Formula	Symmetry	System	Theory	Remark	Result
monoclinic HfO2	P21/c	N on O's site next to interstitial H, on the O site with 3 Hf neighbours at a mean 2.08 Å, net spin 1 μB at charge +1 and 0 μB at charge 0	HISS	one charge is never the lowest (negative U); such values missed their lab check	vertical emission energy if radiative (electron capture at charge +1) 3.35 eV; vertical photoionization energy (electron release from charge 0) 6.19 eV
Si (silicon)	-	Ta_{i}, overall spin moment 2 μB when the defect charge is +1, 1 μB when it is 0	HISS	the spin is unsure; such values missed their lab check	vertical emission energy if radiative (electron capture at charge +1) 0.45 eV; vertical photoionization energy (electron release from charge 0) 0.63 eV; vertical emission energy if radiative (hole capture at charge 0) 0.79 eV; vertical photoionization energy (hole release from charge +1) 0.97 eV
beta-silicon nitride	#176	Pt_{Si}, overall spin moment 1 μB when the defect charge is -3, 0 μB when it is -4	HSE06 hybrid DFT	an unsure charge correction; such energies were too low in their lab check	vertical emission energy if radiative (electron capture at charge -3) 0.31 eV; vertical photoionization energy (electron release from charge -4) 2.57 eV; vertical emission energy if radiative (hole capture at charge -4) 3.20 eV; vertical photoionization energy (hole release from charge -3) 5.46 eV
alpha-alumina	-	P_{O}, overall spin moment 1 μB when the defect charge is 0, 0 μB when it is -1	HISS	such values missed their lab check	vertical emission energy if radiative (electron capture at charge 0) 3.14 eV; vertical photoionization energy (electron release from charge -1) 5.63 eV; vertical emission energy if radiative (hole capture at charge -1) 3.82 eV; vertical photoionization energy (hole release from charge 0) 6.31 eV
4H-SiC	P63mc	interstitial Co, net spin 1 μB at charge 0 and 0 μB at charge -1	DD-r²SCAN	one charge is never the lowest (negative U); such values missed their lab check	vertical emission energy if radiative (electron capture at charge 0) 1.00 eV; vertical photoionization energy (electron release from charge -1) 1.70 eV; vertical emission energy if radiative (hole capture at charge -1) 1.81 eV; vertical photoionization energy (hole release from charge 0) 2.51 eV